Computed values

| crystal | functional | remark | formation energy when neutral (from H2 gas) [eV] |
|---|---|---|---|
| adatom of H on free-standing monolayer WSe2 (2H) under 2% biaxial tension | hybrid DFT (HSE06) | the same atoms are lower as another defect; not checked against measurements | 1.97 |